First-principles data

neptunyl difluoride (#166) by HISS => max. atomic spin moment ms 0.822 μB
Fe4O5 (#63) by HSE06 hybrid DFT (remark: not the ground state; doubtful: the result may owe much to the strain of another method's geometry) => max. atomic spin moment ms 3.865 μB
CuFeAg2P2O8 (#81), +3% uniaxial strain along [001], other dimensions held by optPBE-vdW => max. atomic spin moment ms 3.700 μB
MnBa2B2O6 (#12), spins alternating (110) planes by HSE06 hybrid DFT => max. atomic spin moment ms 4.596 μB
CrAlF6 (P4/mmm), P4/mmm order with 33% unlike pairs by LDA+U => max. atomic spin moment ms 2.745 μB
Na2CoSnSe4 (I-4) by HSE06 hybrid DFT => max. atomic spin moment ms 2.473 μB
OsBaF6 (#148) by r2SCAN meta-GGA => max. atomic spin moment ms 1.214 μB
MnZrMg2N4 (#10), on the lattice of Mg2ZrTiN4 by HSE06 hybrid DFT => max. atomic spin moment ms 3.293 μB
chromium diarsenide (#58), spins parallel by HSE06 hybrid DFT => max. atomic spin moment ms 2.215 μB
Pu2O2Te (#164) by r2SCAN meta-GGA => max. atomic spin moment ms 4.988 μB
Zn2MnSrBaAs2O2 (#107), +0.5% biaxial strain in the (001) plane by HSE06 hybrid DFT => max. atomic spin moment ms 4.465 μB
WFeCl7 (#1) by r²SCAN+D3(BJ) => max. atomic spin moment ms 3.682 μB
Ag3MnSe4 (#121), spins alternating (110) planes by r2SCAN meta-GGA => max. atomic spin moment ms 2.866 μB
HoAgRb2F6 (#124) by r2SCAN meta-GGA => max. atomic spin moment ms 3.879 μB
MnMgSe2 (#115), at 3 GPa by TPSSh => max. atomic spin moment ms 4.400 μB
Ti2NaO4 (#62) by HSE06 hybrid DFT => max. atomic spin moment ms 0.452 μB